{"formula": "CdInCrS4", "sg": "Imma", "xc": "HSE06", "calculated Eg [eV]": 2.40}
{"formula": "Th2CI3", "sg": "Pbcn", "xc": "r2SCAN+D4", "B0 [GPa]": 25}
{"formula": "AgCuZnSnSe4", "sg": "I-4", "xc": "r2SCAN+rVV10", "formation energy per atom [eV per atom]": -0.43}
{"formula": "body-centered tetragonal protactinium(110) surface", "xc": "RPBE", "energy of hydrogen adsorption with the revised Perdew–Burke–Ernzerhof (RPBE) functional [eV]": -0.43, "adsorption energy of OH calculated with the RPBE functional [eV]": -1.187, "E_ads(H) − E_ads(OH) (RPBE) [eV]": 0.76}
{"formula": "ZnBeGe2N4", "sg": "Pc", "xc": "r2SCAN+rVV10", "volume [A^3/atom]": 10.2}
{"formula": "Sr2RhO3", "sg": "Immm", "xc": "r2SCAN", "volume [A^3/atom]": 15.0}
{"formula": "ThCu3(100) surface", "sg": "Cmcm", "case": "slab: large", "xc": "r2SCAN", "F adsorption energy (r2SCAN) [eV]": -2.765}
{"formula": "Ta2Ni3Rh3", "sg": "Pmmm", "xc": "r2SCAN", "crystal density [g/cm^3]": 13.22, "E_compound − E_competing phases [meV atom⁻¹]": 5, "cohesive energy (E_coh) [eV per atom]": 6.27, "Fermi-level density of states [per eV per atom]": 0.51}
{"formula": "double perovskite Ba2MgWO6", "sg": "Fm-3m", "case": "ion: H, by: interstitial, directions: 1", "xc": "r2SCAN (on a learned potential's structures, which DFT didn't relax again where its forces were small, with any size correction from that potential's own relaxations)", "interstitial H migration barrier along the lowest-energy path [eV]": 0.794}
{"formula": "W3I7", "sg": "C2/c", "xc": "r2SCAN", "calculated smallest direct gap [eV]": 1.14}
{"formula": "tetragonal SrSnO3", "sg": "I4/mcm", "case": "(110) surface", "xc": "r2SCAN", "surface energy [J/m2]": 1.31}
{"formula": "Tc3Ni7(11-2) surface", "sg": "C2/m", "xc": "r2SCAN", "r2SCAN energy change on adsorption of H2 without dissociation [eV]": -0.66}
{"formula": "TbAgSe2(100) surface", "sg": "I4_1md", "xc": "r2SCAN+rVV10", "remark": "a learned potential puts a cut that couldn't be used 0.10 J/m² lower; the crystal distorts in a learned potential; 4f levels left out", "electron affinity at the semilocal level [eV]": 3.26, "ionization potential (semilocal DFT) [eV]": 4.23}
{"formula": "CdAlSbS", "sg": "Pca21", "xc": "DD-r2SCANH with spin-orbit coupling", "energy by which the lowest direct gap exceeds the band gap with the DD-r2SCANH functional [eV]": 0.00}
{"formula": "Hf3Si2", "sg": "P4/mbm", "xc": "r2SCAN", "B0 [GPa]": 150}
{"formula": "Ni31Si", "sg": "I4/mmm", "xc": "r2SCAN", "net spin moment [μ_B/atom]": 0.67}
{"formula": "Mg8AlSb7F40", "sg": "P1", "xc": "r2SCAN", "crystal density [g/cm^3]": 4.05, "E_compound − E_competing phases [meV atom⁻¹]": 53, "cohesive energy (E_coh) [eV per atom]": 4.36}
{"formula": "Y4SnN3", "sg": "P6_3/mmc", "xc": "r2SCAN, with faces that a learned potential relaxed and DFT didn't", "formation energy of a 5 nm nanoparticle from MLIP-relaxed slabs (no DFT relaxation) [eV per atom]": -1.414}
{"formula": "Zr4Ta2C5", "sg": "C2/m", "xc": "PBEsol", "surface energy weighted by Wulff facet area fractions [J/m2]": 2.11, "percentage area of the main crystallographic form in the equilibrium habit [%]": 63.8, "particle flatness (Wulff model)": 1, "elongation of the Wulff shape": 1.03, "sphericity of the Wulff shape": 0.82, "formation energy at a particle size of 5 nm [eV per atom]": -0.627}
{"formula": "ordered Sr0.5Ca0.5Ag", "sg": "Pmma", "xc": "r2SCAN", "B0 [GPa]": 33}
{"formula": "delafossite AgScO2", "sg": "R-3m", "xc": "HSE06", "calculated smallest direct gap [eV]": 4.16}
{"formula": "ZrNi2Si2", "sg": "I4/mmm", "xc": "r2SCAN", "elongation of the Wulff shape": 1, "particle flatness (Wulff model)": 1.28, "surface energy weighted by Wulff facet area fractions [J/m2]": 1.95, "formation energy at a particle size of 5 nm [eV per atom]": -0.629, "sphericity of the Wulff shape": 0.92}
{"formula": "Mg2InTaO6", "sg": "R3", "case": "vacancy on the O sublattice (V_O)", "xc": "the study of a defect in DD-RSH-CAM (with r2SCAN's lattice and size correction)", "donor level below the CBM (DD-RSH-CAM) [eV]": 3.22, "depth of the deepest CTL from the closest band edge (DD-RSH-CAM functional) [eV]": 3.22}
{"formula": "Sc2GeSe", "sg": "I4_1/amd", "xc": "r2SCAN+rVV10", "modulus of elasticity in shear [GPa]": 56, "elastic modulus (E) [GPa]": 138}